Simulation summary

Li2MnF6 (P-31m) by PBE -> largest single-site spin moment (m$_{max}$) 2.679 Bohr magnetons
ordered NiGe$_{0.25}$Si$_{0.75}$ (No. 146), under biaxial strain of +1% in the (0001) plane by LDA -> average DOS within approximately ±0.2 eV of the Fermi level 0.330 states/eV per atom, E$_{strained}$ − E$_{unstrained}$ 1.839 meV/atom, average of the two in-plane principal stresses (tension taken as positive) 2.526 GPa
K$_2$TaNbO$_6$ (No. 160), under biaxial strain of +1.5% in the (0001) plane by PW91 -> electron effective mass m* 0.73 m₀
BiFeO$_3$ (No. 161), ferromagnetic order by PBEsol -> E$_{form}$ -1.21 eV atom⁻¹
LaYCu$_2$Sb$_4$ (No. 99) by LDA -> lowest ω$_{opt}$(Γ) (< 0 if imaginary) 31.81 cm⁻¹
W4S5Te3 (Pm), at 2 GPa by PBE+D3(BJ) (remark: doubtful: the gap is so narrow that the bands may be inverted) -> electron effective mass m* 0.43 m₀
anti-NiAs-type NbN, under biaxial strain of -0.5% in the (0001) plane by PET-OMat-S (machine-learned potential) -> lowest ω$_{opt}$(Γ) (< 0 if imaginary) 188.8 cm⁻¹
CrNbS2O10 (P4) by PBE -> net magnetic moment μ 0.19 μB per atom
Cu$_2$AgAl$_2$ (No. 166) by PBEsol -> volume per atom 14.1 A^3/atom
TiO$_2$ (No. 137) by PBE+SOC -> calculated lowest direct band-gap energy E$_{dir}$ 2.512 eV [experiment: TiO2 (anatase, I41/amd): smallest direct gap 3.5 eV]
FeZnPBr (No. 6) by PBE -> E$_{form}$ -0.10 eV atom⁻¹
ordered W$_{0.5}$Mo$_{0.5}$O$_3$ (No. 99), +2% biaxial (001) strain at constant perpendicular cell length by PBEsol (remark: doubtful: the gap is so narrow that the bands may be crossed or inverted) -> calculated lowest direct band-gap energy E$_{dir}$ 0.126 eV